formula  symmetry  case  method  remark  result
Al(N(CH3)2)2(EtCp)_ads → Al(N(CH3)2)(EtCp)_ads + N(CH3)2_ads on the Al-terminated NiAl (100) surface  -  -  RPBE//rev-vdW-DF2  -  energy of the transition state relative to the gas-phase reactant -0.97 eV
(0001) surface of β-Si3N4 with OH and NH coverages of 6.0 and 6.0 nm⁻²  -  ordered monolayer of the aminosilane C11H19NSi (O-H* + R-SiMe2(NMe2) → O-SiMe2R* + HNMe2, R = benzyl), 2 × 10¹⁴ molecules/cm², 1 per cell  r2SCAN+rVV10 on rev-vdW-DF2 geometries  this kind of calculation missed its lab check; such changes were mostly too negative  change in work function on coating (the step in the vacuum level, with no band bending) -0.94 eV
aminated (001)-oriented monoclinic HfO2 with surface densities of 3.8 nm⁻² for bridging NH2 and 3.8 nm⁻² for bridging OH  -  C atom (in C8H25N4Sn; bonded to 3 H and N; 1.8 Å above the adsorbate-free surface's top heavy atom; one of 2 alike) of reacted Sn(NMe2)4 (turned into C8H25N4Sn (with H from the slab, on Hf and N)), adsorbate coverage of 0.95 per nm²  HSE06 ΔSCF on r2SCAN+rVV10 geometries  its lab check passed, but had no case like this; the surface is metastable, as it has a lower form; other products may be lower  core-level C 1s binding energy (from the vacuum level of the adsorbate-free surface, calibrated to one measured line) 290.48 eV
bixbyite-structure In2O3(111) fluorinated to 10.1 F per nm²  -  etch step HF(g) → F (on 1 In) + H (on 1 O) (HF splitting its H-F bond, starting over In and O), A = 1.78 nm² per surface cell  transition-state theory on ωB97M-V//r2SCAN+rVV10  not checked against measurements; a higher saddle may lie on the way; the surface has many forms, and lower ones may exist  log10 of the rate of crossing the barrier in s⁻¹ (from the gas at 1 Torr, per free site, 600 °C) 4.6; log10 of the rate constant of crossing the barrier in s⁻¹ (from the adsorbed state, 25 °C) 2.2; log10 of the rate constant of crossing the barrier in s⁻¹ (from the adsorbed state, 250 °C) 6.9; log10 of the rate constant of crossing the barrier in s⁻¹ (from the adsorbed state, 600 °C) 9.3
zinc-blende ZnS(110) with 1 ML of H2S (one per surface Zn), one-third dissociated into SH and H  -  band of the S-H stretch of SH bonded to Zn (mixed with the free S-H stretch of hydrogen-bonded SH2 bonded to Zn; one mode per cell), A_cell = 1.2 nm²  rev-vdW-DF2  -  mean length of the stretching bonds 1.359 Å
amorphous SiO2 with 4.1 OH/nm²  -  band of the scissor of CH2 bonded to two C (one mode per cell) at the reacting site before the step O-H* + O-Ru(EtCp)* → (O)2Ru* + EtCpH (earlier: Ru(EtCp)(dmpd) binds at O-H and loses dmpd as Hdmpd; dmpd = 2,4-dimethylpentadienyl), A_cell = 1.5 nm²  r2SCAN+rVV10  not checked against measurements; one small patch, and a learned potential made the glass  infrared intensity (per cell, field normal to the surface) 2.1 km/mol
elementary step AlH3(ads) + CuI(ads) → AlH3I(ads) + Cu(ads) on θ-CuAl2(101) (Al/Cu termination)  -  -  optB88-vdW//rev-vdW-DF2  the same calculation in rev-vdW-DF2 missed its lab check; further bonds break past the saddle  activation barrier from the separately adsorbed reactants 0.29 eV
a parallel bilayer of GaSe-type AlS sliding from AbbA BccB to AbbA CaaC stacking  -  sites lettered from the bottom, anions in capitals  DFT-LDA  not checked against measurements; the LDA lacks long-range dispersion  interlayer binding energy 8.00 meV/Å²
the reaction CH3CHCH2* → CH3CHCH* + H* on Ir(100)  -  -  rev-vdW-DF2  -  C-H distance in the transition state (breaking bond) 1.50 Å; magnitude of the transition state's imaginary frequency (rigid slab) 749 cm-1; net Bader charge on the adsorbate in the transition state -0.08 e; zero-point correction to the forward barrier -0.13 eV
gas-phase ion-pair formation e⁻ + PGMEA → CH3CHOC(O)CH3⁺ + CH2OMe⁻ (rearranged) + e⁻  -  parent molecule: 1-methoxy-2-propyl acetate  CCSD(T)//ωB97X-D3(BJ)  not checked against measurements  thermochemical threshold energy at 0 K 8.46 eV
amorphous Ga2O3  -  O atom (neighbours Ga at 1.75 Å (which has 3 O), Ga at 1.81 Å (4 O); 2.66 Å from the defect) at an O vacancy (charge +2; the missing O was bonded to 3 Ga; nearest metals Ga at 2.4 Å, Ga at 2.5 Å, Ga at 2.7 Å, Ga at 3.1 Å and Ga at 3.7 Å), broadening of 1 eV, energy axis shifted so the ZnO peak matches experiment  r2SCAN with half a core hole  such values missed their lab check; a learned potential made the glass; includes a lasting rearrangement of the glass  peak energy of the O K-edge absorption (5th of 5 peaks) 546.7 eV
interfacial diffusion of Ta at the Mo(110)/TiN(111) coincidence interface with Ti-terminated TiN  -  14:13 supercell match, relative rotation 0.8°, with the strain (0.2% and -2.7%) applied to TiN  GGA-PBEsol  the same calculation in r2SCAN missed its lab check; an idealized interface  migration barrier of the pair of substitutional Ta and a vacancy on Mo sites (along [-111]) 1.53 eV; migration barrier of the pair of substitutional Ta and a vacancy on Mo sites (along [1-12]) 1.53 eV
the aqueous equilibrium [Ce(C2H7O7P2)(H2O)6]²⁺ ⇌ [Ce(C2H6O7P2)(H2O)6]⁺ + H⁺  -  ligand, in any protonation state: 1-hydroxyethane-1,1-diphosphonate  ωB97M-V/SMD//B3LYP-D4 with 12 explicit outer waters  this method missed its lab check; the method's mean absolute error on like measurements is 1.6 log units  pKa at 25 °C -2.8; standard Gibbs energy of reaction at 25 °C -16.1 kJ/mol
clean (-111) surface of monoclinic ZrO2  -  ordered monolayer of the phosphonic acid C11H23O3P (R-PO(OH)2 → RPO3H* + H*, R = undec-10-enyl, H* on a surface anion), 4.51 × 10¹⁴ molecules/cm², 2 per cell  BEEF-vdW on rev-vdW-DF2 geometries  not checked against measurements; a proton has passed between the heads, so the equation gives their average form  reaction energy per molecule (from the uncoated surface and the gas, negative if favourable) -2.40 eV
Ti2AlC  #194  Pd diffusion via vacancies, Al-site substitutional–vacancy pair, vacancy also on the Al site  RPBE on r2SCAN geometries  the same calculation in r2SCAN missed its lab check  activation energy of diffusion at a fixed vacancy concentration 0.68 eV
Ca and Hf co-doped wurtzite AlN (8.33% and 8.33% of cation sites, respectively)  -  (0001) thin film, in-plane biaxial strain -1%, one Al40Ca4Hf4N48 quasirandom supercell, homogeneous ferroelectric switching along the path through the planar h-BN-like configuration  DFT-LDA  not checked against measurements  switching barrier 399.9 meV per formula unit; energy of the reversed state relative to the start, with the dopants left in place 16.5 meV per formula unit; spontaneous polarization (half the charge switched along c) 129.0 μC/cm²